First-principles data

r²SCAN+rVV10 run on ordered SnTe0.8S0.2 (I4/mmm, no. 139) finished: CIE 1976 lightness = 87, redness (a*) = 1, CIE 1976 b* coordinate = 2, chroma (C*ab) = 2
r2SCAN run on La2GaSi3 (Imm2, no. 44) finished: CIE 1976 lightness = 76, redness (a*) = 1, CIE 1976 b* coordinate = 4, chroma (C*ab) = 4
r2SCAN run on HfTi2S (Cmcm, no. 63) finished: CIE 1976 lightness = 77, redness (a*) = 0.00, CIE 1976 b* coordinate = 3, chroma (C*ab) = 3
r2SCAN run on BaPtAuAl5 (Imm2, no. 44) finished: CIE 1976 lightness = 77, redness (a*) = 1, CIE 1976 b* coordinate = -5, chroma (C*ab) = 5
r2SCAN run on AgZn (Cmcm, no. 63) finished: CIE 1976 lightness = 86, redness (a*) = 3, CIE 1976 b* coordinate = 7, chroma (C*ab) = 8
r2SCAN run on La2YPt4Ga3 (P-4m2, no. 115) finished: CIE 1976 lightness = 75, redness (a*) = 1, CIE 1976 b* coordinate = 5, chroma (C*ab) = 5
r²SCAN+rVV10 run on PdAsSe4 (P2/m, no. 10) finished: CIE 1976 lightness = 74, redness (a*) = 0.00, CIE 1976 b* coordinate = 3, chroma (C*ab) = 3
r2SCAN run on Y3Zn4Ge4 (Immm, no. 71) finished: CIE 1976 lightness = 75, redness (a*) = 2, CIE 1976 b* coordinate = 0.00, chroma (C*ab) = 2